{"compound": "SiHI₂ adsorbed on Si-terminated IrSi(011) (axes b < a < c) with 5.1 F per nm² adsorbed beforehand", "system": "slab area 1.57 × 10⁻¹⁴ cm² per cell", "method": "rev-vdW-DF2", "shortest adsorbate-to-substrate I–Ir bond distance [Å]": 2.75, "shortest adsorbate-to-substrate Si–Ir bond distance [Å]": 2.29, "max. I-Si bond length (adsorbate) [Å]": 2.78, "Si-H bond length of the adsorbed species [Å]": 1.49}